Calculated properties

two-layer heterojunction with Bi2Se3 above and polar α-In2Se3 below, (1×1)/(1×1) cell, lattice mismatch taken up by the polar layer, its dipole and fourfold-coordinated side facing Bi2Se3
functional: optB86b-vdW
remark: not checked against measurements
electrostatic potential step (vacuum above minus below): 1.104 V

single-layer GaS stacked on polar single-layer CuGaP2Se6, GaS(√3×√3)/polar layer(1×1), interlayer twist 30°, polar layer strained to commensurability, its Cu side at the interface, its dipole toward the interface
functional: HSE06-D3(BJ) on r2SCAN+rVV10 geometries
remark: not checked against measurements
electrostatic potential step (vacuum above minus below): 0.313 V

monolayer Al2Se2Te in the α-In2Se3 structure with atomic sequence Se–Al–Se–Al–Te from bottom to top, polar form: fourfold metal down, structure: reversed, fourfold metal up, lattice of the polar form
functional: DFT (LDA)
remark: not checked against measurements
electrostatic potential step (vacuum above minus below): 1.831 V

monolayer GaS on a polar monolayer of α-In2Se3-type Ga2Te3, 2×2 on √3×√3 cells, rotated by 30°, the polar layer strained to fit, the polar layer's dipole away from GaS, which lies on its sixfold side
functional: HSE06-D3(BJ) on r2SCAN+rVV10 geometries
remark: not checked against measurements
electrostatic potential step (vacuum above minus below): -0.830 V